Simulation summary

Q: What does HSE06 hybrid DFT give for a (11-20)-oriented surface of NiRu in P3m1 (5.3 Å film)?
A: The DOS near E_F (about ±0.2 eV) is 0.347 states/eV per atom, the electron spin polarization in an energy window around E_F is -7.65 % and the largest local magnetic moment (spin contribution) is 2.157 Bohr magnetons.

Q: What does r2SCAN meta-GGA give for WCoMg2O6 in R3?
A: The largest local magnetic moment (spin contribution) is 2.579 Bohr magnetons.